[PET-OMat-S (machine-learned potential)] ZrTiNbAu (P4mm, no. 99): shear modulus (VRH average) = 39.28 GPa, aggregate Young's modulus Y (VRH) = 106.9 GPa, c11 = 160.7 GPa, c12 = 126.2 GPa, c13 = 105.4 GPa, c33 = 162.6 GPa
[PBEsol] LaIrPoO6 (P312): shear modulus (VRH average) = 48.58 GPa, aggregate Young's modulus Y (VRH) = 129.6 GPa, c11 = 233.0 GPa, c12 = 128.0 GPa, c13 = 98.40 GPa, c33 = 131.1 GPa
[PBEsol] Cs2Rb2Au2HCl (P2/m): shear modulus (VRH average) = 5.62 GPa, aggregate Young's modulus Y (VRH) = 14.51 GPa, highest Γ-point phonon frequency of the simulation cell = 496.8 cm-1, mixing enthalpy with respect to P2/m Cs4Au2HCl and P2/m Rb4Au2HCl = 2.765 meV atom⁻¹, isotropic Poisson ratio (VRH) = 0.289, polycrystalline P-wave velocity = 2.006 km s⁻¹
[PET-OMAD-S (machine-learned potential)] TiSiC2 (R3m, no. 160): shear modulus (VRH average) = 69.54 GPa, aggregate Young's modulus Y (VRH) = 184.8 GPa, c11 = 318.8 GPa, c12 = 104.5 GPa, c13 = 106.0 GPa, c33 = 346.6 GPa
[PET-OMat-S (machine-learned potential)] BaLa2Se3 (P-3m1, no. 164): shear modulus (VRH average) = 26.82 GPa, aggregate Young's modulus Y (VRH) = 68.91 GPa, c11 = 87.05 GPa, c12 = 30.17 GPa, c13 = 42.11 GPa, c33 = 76.74 GPa
[PET-OMat-S (machine-learned potential)] ordered Mg0.2Cd0.8S0.2Se0.8 (Imm2, no. 44): shear modulus (VRH average) = 16.18 GPa, aggregate Young's modulus Y (VRH) = 43.46 GPa, isotropic Poisson ratio (VRH) = 0.343, polycrystalline P-wave velocity = 3.756 km s⁻¹, speed of sound (shear waves, polycrystal) = 1.837 km s⁻¹, Debye temperature ΘD from the average sound velocity = 201.2 K
[PBEsol] LuSc3N4 (P-6m2, no. 187): shear modulus (VRH average) = 67.66 GPa, aggregate Young's modulus Y (VRH) = 178.5 GPa, c11 = 219.3 GPa, c12 = 170.3 GPa, c13 = 83.33 GPa
[PBEsol] ordered BaSrTiTe1.5Se2.5 (P1, no. 1): shear modulus (VRH average) = 11.06 GPa, aggregate Young's modulus Y (VRH) = 28.84 GPa, highest Γ-point phonon frequency of the simulation cell = 366.2 cm-1, isotropic Poisson ratio (VRH) = 0.304, polycrystalline P-wave velocity = 2.816 km s⁻¹, speed of sound (shear waves, polycrystal) = 1.495 km s⁻¹
[SevenNet-0 (machine-learned potential)] MgCu5 (P6/mmm, no. 191): shear modulus (VRH average) = 36.47 GPa, aggregate Young's modulus Y (VRH) = 98.67 GPa, c11 = 153.0 GPa, c12 = 83.05 GPa, c13 = 84.98 GPa, c33 = 202.1 GPa
[rVV10] TiSn2S6 (P-31m, no. 162): shear modulus (VRH average) = 18.62 GPa, aggregate Young's modulus Y (VRH) = 47.82 GPa, c11 = 107.1 GPa, c12 = 36.26 GPa, c13 = 19.03 GPa, c33 = 32.75 GPa
[MACE-MPA-0 (machine-learned potential)] ordered Zn2Sn0.5Ge0.5O4 (C2/m, no. 12): shear modulus (VRH average) = 48.15 GPa, aggregate Young's modulus Y (VRH) = 130.0 GPa, highest Γ-point phonon frequency of the simulation cell = 685.4 cm-1, mixing enthalpy with respect to Imma Zn2GeO4 and Imma Zn2SnO4 = -0.658 meV atom⁻¹, isotropic Poisson ratio (VRH) = 0.350, polycrystalline P-wave velocity = 5.921 km s⁻¹
[PBEsol] HfNiSi4 (R-3m, no. 166): shear modulus (VRH average) = 72.33 GPa, aggregate Young's modulus Y (VRH) = 185.7 GPa, c11 = 220.0 GPa, c12 = 109.9 GPa, c13 = 84.64 GPa, c33 = 293.6 GPa
[PET-OMat-S (machine-learned potential)] ScNiSn (P63mc, no. 186): shear modulus (VRH average) = 45.21 GPa, aggregate Young's modulus Y (VRH) = 116.9 GPa, c11 = 180.1 GPa, c12 = 94.42 GPa, c13 = 62.51 GPa, c33 = 102.5 GPa
[PET-MAD-S 1.6 (machine-learned potential)] OsRuAs4 (P2/m): shear modulus (VRH average) = 120.5 GPa, aggregate Young's modulus Y (VRH) = 286.2 GPa, isotropic Poisson ratio (VRH) = 0.188, polycrystalline P-wave velocity = 5.726 km s⁻¹, speed of sound (shear waves, polycrystal) = 3.549 km s⁻¹, Debye temperature ΘD from the average sound velocity = 452.2 K
[PBEsol] ordered Hg0.2Zn0.8S0.6Te0.4 (Imm2, no. 44): shear modulus (VRH average) = 23.68 GPa, aggregate Young's modulus Y (VRH) = 62.98 GPa, isotropic Poisson ratio (VRH) = 0.330, polycrystalline P-wave velocity = 4.039 km s⁻¹, speed of sound (shear waves, polycrystal) = 2.034 km s⁻¹
[SevenNet-0 (machine-learned potential)] BaSrCdB2O6 (Cm, no. 8): shear modulus (VRH average) = 31.77 GPa, aggregate Young's modulus Y (VRH) = 83.47 GPa, highest Γ-point phonon frequency of the simulation cell = 1216 cm-1, mixing enthalpy with respect to C2/m Ba2CdB2O6 and C2/m Sr2CdB2O6 = 7.601 meV atom⁻¹, isotropic Poisson ratio (VRH) = 0.314, polycrystalline P-wave velocity = 4.815 km s⁻¹
[PBEsol] CuInO2 (C2/m, no. 12) (remark: doubtful: it relaxed to a cell whose proportions differ from the given one's by over 8%): shear modulus (VRH average) = 36.85 GPa, aggregate Young's modulus Y (VRH) = 101.3 GPa, c11 = 177.5 GPa, c12 = 77.49 GPa, c13 = 108.7 GPa, c33 = 336.8 GPa
[PET-OMAD-S (machine-learned potential)] PtZnIn2 (P63/mmc) (remark: doubtful: the cell is unstable against strain in DFT): shear modulus (VRH average) = 7.67 GPa, aggregate Young's modulus Y (VRH) = 22.45 GPa, c11 = 126.4 GPa, c12 = 121.3 GPa, c13 = 63.13 GPa, c33 = 149.7 GPa
[PET-OMAD-S (machine-learned potential)] V5Zn (Cmmm, no. 65): shear modulus (VRH average) = 48.17 GPa, aggregate Young's modulus Y (VRH) = 131.3 GPa, isotropic Poisson ratio (VRH) = 0.363, polycrystalline P-wave velocity = 5.733 km s⁻¹, speed of sound (shear waves, polycrystal) = 2.656 km s⁻¹, Debye temperature ΘD from the average sound velocity = 379.1 K
[PBEsol] BeCdHg3S5 (R3m, no. 160): shear modulus (VRH average) = 15.68 GPa, aggregate Young's modulus Y (VRH) = 43.42 GPa, c11 = 76.46 GPa, c12 = 50.17 GPa, c13 = 50.58 GPa, c33 = 123.3 GPa
[PET-OMAD-S (machine-learned potential)] AlNbPt2 (P4/mmm): shear modulus (VRH average) = 85.23 GPa, aggregate Young's modulus Y (VRH) = 225.8 GPa, c11 = 325.4 GPa, c12 = 124.5 GPa, c13 = 188.4 GPa, c33 = 284.6 GPa
[PBEsol] ordered Mg1.5Zn0.5SnO4 (R-3m, no. 166): shear modulus (VRH average) = 61.44 GPa, aggregate Young's modulus Y (VRH) = 162.7 GPa, c11 = 256.9 GPa, c12 = 111.5 GPa, c13 = 94.13 GPa
[SevenNet-0 (machine-learned potential)] K2AlGaTe4 (I-42m): shear modulus (VRH average) = 7.71 GPa, aggregate Young's modulus Y (VRH) = 20.02 GPa, c11 = 24.73 GPa, c12 = 12.21 GPa, c13 = 8.60 GPa, c33 = 43.28 GPa
[EAM (force field)] ordered TaW0.5Mo0.5 (P4/mmm, no. 123): shear modulus (VRH average) = 94.73 GPa, aggregate Young's modulus Y (VRH) = 249.8 GPa, c11 = 330.9 GPa, c12 = 177.2 GPa, c13 = 178.3 GPa, c33 = 333.1 GPa